Simulation summary

When a surface Hf atom (bonded to 4 O and 2 F, and to F of the adsorbate; 1.0 Å below the adsorbate-free surface's top heavy atom) beside intact adsorbed ClF3 on fluorinated m-HfO2(001) with 7.6 bridging F/nm² (coverage 0.95 per nm²) is calculated with HSE06 ΔSCF on r²SCAN+rVV10 geometries (remark: its lab check passed, but had no case like this; one of several forms of this termination; the surface is metastable, as it has a lower form; its calibration, in a metal, may not carry over; at best metastable, as a reacted form is lower; less sure for a transition metal in a compound), the core-level Hf 4f7/2 binding energy (from the vacuum level of the adsorbate-free surface, calibrated to one measured line) is 22.81 eV.
When a Hf atom (bonded to 3 N and C, and to 3 Co and Si of the surface) of intact adsorbed HfCp(NMe2)3 on adsorbate-free (111) surface of CoSi2 with Si/Co/Si as its top three atomic layers (coverage 0.91 per nm²) is calculated with RPBE ΔSCF on r²SCAN+rVV10 geometries (remark: its lab check passed, but had no case like this; partly dissociated, with a bond stretched by over 18%; its calibration, in a metal, may not carry over; less sure for a transition metal in a compound), the core-level Hf 4f7/2 binding energy (from the Fermi level, calibrated to one measured line) is 15.81 eV.
When a Hf atom (in C12H33HfN4; bonded to 4 N, and to O of the surface) of reacted Hf(NEtMe)4 (turned into C12H33HfN4 (with H from the slab, on O)) on β-Si3N4(0001) (6.0 OH/nm², 6.0 NH/nm²) (coverage 0.67 per nm²) is calculated with r²SCAN ΔSCF on r²SCAN+rVV10 geometries (remark: its lab check passed, but had no case like this; the surface is metastable, as it has a lower form; its calibration, in a metal, may not carry over; other products may be lower; less sure for a transition metal in a compound), the core-level Hf 4f7/2 binding energy (from the vacuum level of the adsorbate-free surface, calibrated to one measured line) is 21.37 eV.
When a Hf atom (bonded to 4 N, and to 2 O of the surface) of intact adsorbed Hf(NMe2)4 on bare (010) β-Ga2O3 (coverage 0.73 per nm²) is calculated with PBEsol ΔSCF on r²SCAN+rVV10 geometries (remark: its lab check passed, but had no case like this; the surface is metastable, as it has a lower form; partly dissociated, with a bond stretched by over 18%; its calibration, in a metal, may not carry over; a bond of the surface opens; less sure for a transition metal in a compound), the core-level Hf 4f7/2 binding energy (from the vacuum level of the adsorbate-free surface, calibrated to one measured line) is 21.94 eV.
We ran RPBE ΔSCF on r²SCAN+rVV10 geometries on a Hf atom (bonded to H, 6 C and 2 Cl, and to 3 Ru of the surface) of intact adsorbed HfCp2Cl2 on pristine Ru(0001) (coverage 0.99 per nm²) (remark: its lab check passed, but had no case like this; partly dissociated, with a bond stretched by over 18%; its calibration, in a metal, may not carry over; less sure for a transition metal in a compound) and found that its core-level Hf 4f7/2 binding energy (from the Fermi level, calibrated to one measured line) is 15.40 eV.
We ran r²SCAN ΔSCF on r²SCAN+rVV10 geometries on a Hf atom (in C6H18HfN3; bonded to 3 N, and to C of the surface) of the adsorbed product of the step C-H* + Hf(NMe2)4 → C-Hf(NMe2)3* + HNMe2 on diamond(111)-H, every outermost C atom singly capped by H (coverage 1.14 per nm²) (remark: its lab check passed, but had no case like this; its calibration, in a metal, may not carry over; the product may have lower forms; less sure, as electrons probably drifted into a level that the hole pulls down; less sure for a transition metal in a compound) and found that its core-level Hf 4f7/2 binding energy (from the vacuum level of the adsorbate-free surface, calibrated to one measured line) is 19.97 eV.